Calculated properties

Within r²SCAN+rVV10, As2AuCsK4 (P63/mmc) is found to have a principal component of the electric field gradient at the gold site of -59.2 ×10²¹ V/m² and an EFG asymmetry parameter η at the Au site of 0.00.
GaRuSc4 (P4/mmm) was studied in r²SCAN, where its θ_CW equals 164 K and its maximum magnon propagation speed equals 56 km s⁻¹.